DFT results

| Crystal | Case | Method | Remark | Result |
|---|---|---|---|---|
| bare TiN(100) surface | reaction Ru(tmm)(CO)3 → Ru(tmm)(CO)2* + CO* (Ru(tmm)(CO)3 = tricarbonyl(trimethylenemethane)ruthenium) at a full inhibitor layer of isopropanol (bound by iPrOH → C3H7O* + ½ H2; 5.0 per nm²), less one molecule per cell,, surface cell area 1.78 nm² | r2SCAN+rVV10 | not checked against measurements; from a constrained structure, not a true saddle; the top may be a constrained point on the way into the layer | transition-state energy relative to the separated reactants 0.65 eV; ΔE_TS, inhibited minus uninhibited surface, each at its best site 1.42 eV |
| pristine W(110) | reaction MoCl5 → MoCl4* + Cl* at a full inhibitor layer of acetone (bound by acetone → C3H5O* + ½ H2; 4.7 per nm²), surface cell area 1.48 nm² | optB88-vdW//r2SCAN+rVV10 | not checked against measurements; an unconfirmed saddle; the inhibitors move aside, over an unknown barrier | transition-state energy relative to the separated reactants -1.24 eV; ΔE_TS, inhibited minus uninhibited surface, each at its best site 4.75 eV |
| pristine Ru(0001) | reaction TiI4 → TiI3* + I* at a full inhibitor layer of aniline (bound by aniline → C6H6N* + ½ H2; 1.9 per nm²), less one molecule per cell,, surface cell area 1.57 nm² | r2SCAN+rVV10 | not checked against measurements; an unconfirmed saddle; other bonds change too | transition-state energy relative to the separated reactants -5.86 eV |
| pristine Cu(111) | reaction HfCl4 → HfCl3* + Cl* at a full inhibitor layer of CF3C2H4SH (bound by CF3C2H4SH → C3H4SF3* + ½ H2; 6.1 per nm²), surface cell area 1.48 nm² | rev-vdW-DF2//r2SCAN+rVV10 | not checked against measurements; a higher saddle may lie on the way; a surface atom is drawn up, over an unknown barrier; an unconfirmed saddle | transition-state energy relative to the separated reactants 2.95 eV; activation energy from the adsorbed state 3.25 eV; ΔE_TS, inhibited minus uninhibited surface, each at its best site 3.59 eV |
| amorphous HfO2 with 6.7 OH per nm² | reaction O-[C3H9Si]* + ZrCp(NMe2)3 → O-Zr(C5H5)(NMe2)2* + [C3H9Si]NMe2 (ZrCp(NMe2)3 = (cyclopentadienyl)tris(dimethylamido)zirconium) at a full inhibitor layer of (dimethylamino)trimethylsilane (bound by SiMe3(NMe2) + H* → SiC3H9* + C2H7N; 2.5 per nm²), less one molecule per cell,, 1.19 nm² cell | r2SCAN+rVV10 | not checked against measurements; from a constrained structure, not a true saddle; one patch of a glass that a learned potential made | transition-state energy relative to the separated reactants 0.62 eV; activation energy from the adsorbed state 1.76 eV |
| amorphous SiO2 with 4.1 OH per nm² | reaction O-H* + RuCpEt(CO)2 → O-RuEt(CO)2* + CpH (RuCpEt(CO)2 = dicarbonyl(cyclopentadienyl)(ethyl)ruthenium) at a full inhibitor layer of acetic acid (bound by AcOH + OH* → C2H3O2* + H2O; 3.4 per nm²), less one molecule per cell,, 1.45 nm² cell | HSE06-D3(BJ)//r2SCAN+rVV10 | not checked against measurements; one patch of a glass that a learned potential made; the slab has a lower form | transition-state energy relative to the separated reactants 0.86 eV; activation energy from the adsorbed state 1.59 eV; ΔE_TS, inhibited minus uninhibited surface, each at its best site 0.38 eV; E(adsorbed products) − E(separated reactants) 0.21 eV; ΔE, separated reactants → separated products 1.03 eV |
| a-Al₂O₃ surface covered with fluorine at 7.2 atoms/nm² | reaction [C6H7N]* + MoCl5 → [C6H7N]·MoCl5 at a full inhibitor layer of aniline (bound by aniline → aniline*; 0.9 per nm²), surface cell area 1.11 nm² | optB88-vdW//r2SCAN+rVV10 | not checked against measurements; one patch of a glass that a learned potential made; the slab has a lower form | transition-state energy relative to the separated reactants 0.14 eV; activation energy from the adsorbed state 1.21 eV; E(adsorbed products) − E(separated reactants) -0.63 eV; ΔE, separated reactants → separated products 1.08 eV |
| disordered RuO2 layer on Ru(0001), with 3.8 OH per nm² (a model of ruthenium's native oxide) | reaction O-H* + Ru(EtCp)2 → O-Ru(EtCp)* + EtCpH (Ru(EtCp)2 = bis(ethylcyclopentadienyl)ruthenium) at a full inhibitor layer of acetylacetone (enol) (bound by Hacac + OH* → C5H7O2* + H2O; 2.5 per nm²), less one molecule per cell,, 1.57 nm² cell | rev-vdW-DF2//r2SCAN+rVV10 | not checked against measurements; from a constrained structure, not a true saddle; its electronic state is in doubt; one patch of a glass that a learned potential made | transition-state energy relative to the separated reactants 1.24 eV; activation energy from the adsorbed state 2.35 eV; ΔE_TS, inhibited minus uninhibited surface, each at its best site 0.78 eV |
| ZnO(0001) (wurtzite, hydroxylated, bridging OH 5.6/nm²) | reaction [C4H9S]* + Ru(EtCp)2 → EtCp* + [C4H9S]Ru(EtCp) (Ru(EtCp)2 = bis(ethylcyclopentadienyl)ruthenium) at a full inhibitor layer of butanethiol (bound by BuSH + OH* → C4H9S* + H2O; 5.5 per nm²), less one molecule per cell,, surface cell area 1.44 nm² | optB88-vdW//r2SCAN+rVV10 | not checked against measurements; from a constrained structure, not a true saddle; the polar slab has an unscreened field | transition-state energy relative to the separated reactants 4.77 eV; activation energy from the adsorbed state 5.55 eV |